Calculated properties

β-gallia (space group C2/m), carbon–iron complex (CO–FeGa) by HSE (remark: the host may rearrange around C_O–Fe_Ga(+5); C_O–Fe_Ga(+5) may not be converged) -> total spin moment for q = +5 4 Bohr magnetons
RbMoO3(IO3) (space group Pna21), interstitial Rb by DD-RSH-CAM (remark: further charges may be stable) -> E(+/0) - E<sub>VBM</sub> 4.05 eV, E<sub>CBM</sub> - E(+/0) 1.08 eV
anorpiment (diarsenic trisulfide) (space group P-1), arsenic vacancy defect (VAs), Wyck. 2i, x/a = 0.06, y/b = 0.14, z/c = 0.33 by HSE -> E(+/0) - E<sub>VBM</sub> 0.82 eV, E<sub>CBM</sub> - E(+/0) 1.82 eV, E(0/−) - E<sub>VBM</sub> 1.12 eV, E<sub>CBM</sub> - E(0/−) 1.51 eV, E(−/3−) - E<sub>VBM</sub> 2.37 eV, E<sub>CBM</sub> - E(−/3−) 0.26 eV
cubic dysprosium monophosphide (DyP) (space group Fm-3m) by r²SCAN -> shortest Dy–P distance 2.83 Å
hexagonal ferric phosphite (Fe<sub>2</sub>(HPO<sub>3</sub>)<sub>3</sub>) (space group P6<sub>3</sub>/m), H and O on each other's sites, charge: 0 by r2SCAN+U -> close anti-site pair energy 1.41 eV
orthorhombic Y<sub>4</sub>PtGa<sub>3</sub> (space group Imm2), (001) surface plane, top layer Y, then Pt by r²SCAN -> work function 3.11 eV
VO(PO4) (space group P4/n), V vacancy, in the growth that favours it most by r2SCAN+rVV10 with HSE06 band edges (remark: further charges may be stable) -> ΔE<sub>f</sub>(q = +1) with the Fermi energy at the VBM 6.27 eV, ΔE<sub>f</sub>(q = 0) with the Fermi energy at the VBM 7.14 eV, ΔE<sub>f</sub>(q = -1) with the Fermi energy at the VBM 8.61 eV, ΔE<sub>f</sub>(q = -2) with the Fermi energy at the VBM 11.41 eV, ΔE<sub>f</sub>(q = -3) with the Fermi energy at the VBM 14.46 eV, ΔE<sub>f</sub>(q = -4) with the Fermi energy at the VBM 16.69 eV
Mg4Se3S (space group Pmn21), Cr on Mg's site, site 2a at 0 0.15 0 by r2SCAN+rVV10 with HSE06 band edges -> emission bandwidth at 300 K for electron capture by a center of charge +1 0.40 eV
α-FeP4 (space group P21/c), interstitial H by r2SCAN with HSE06 band edges -> E(+/−) - E<sub>VBM</sub> 1.42 eV, E<sub>CBM</sub> - E(+/−) 0.62 eV
In7AlAs8 (space group F-43m), Mg on Al's site by HSE -> E(0/−) - E<sub>VBM</sub> 0.04 eV, E<sub>CBM</sub> - E(0/−) 0.66 eV
cubic Na<sub>3</sub>OCl (space group Pm-3m), (210) surface plane, top layer a half layer of NaCl, then Na<sub>2</sub>O, from the bulk band edges by r²SCAN -> E<sub>vac</sub> − E<sub>CBM</sub> 1.60 eV
orthorhombic Li<sub>4</sub>Ca(BO<sub>3</sub>)<sub>2</sub> (space group Pnnm), calcium antisite on the lithium site (CaLi), Wyckoff position 4g (0.17, 0.45, 0) by r2SCAN with HSE06 band edges -> E(+/0) - E<sub>VBM</sub> 5.64 eV, E<sub>CBM</sub> - E(+/0) 1.04 eV, E(0/−) - E<sub>VBM</sub> 5.78 eV, E<sub>CBM</sub> - E(0/−) 0.91 eV